Simulation summary

Calculations on V3MgN in Pm-3m, #221 (fixed MgTi3N cell) with TPSS yield a computed band gap E_g of 0.0 eV. Calculations on PdPt2Ni2Ru in P4/mmm, #123 ((001)-plane biaxial strain: -1%) with PBEsol+DMFT yield a largest persistent d-electron local moment in the paramagnet of 0.352 μ_B, a largest unscreened (instantaneous) d-shell local moment of 1.608 μ_B and a quasiparticle mass enhancement factor m*/m_b of 1.787.